DFT results

r2SCAN meta-GGA run on Zr at the coincidence-lattice interface between Ir(111) and Si-terminated 3C-SiC(111), one solute atom per 0.77 nm², matched at 4:3 surface cells, rotated by 30°, SiC strained by 1.9% and 1.9% (remark: not checked against measurements; an idealized interface, with no sites tried inside the SiC; the conductor would break within itself first; includes a transfer of charge that parted faces wouldn't have) finished: fracture-surface segregation energy of a solute from a substitutional site in bulk Ir to the SiC fracture surface, negative if bound = 2.16 eV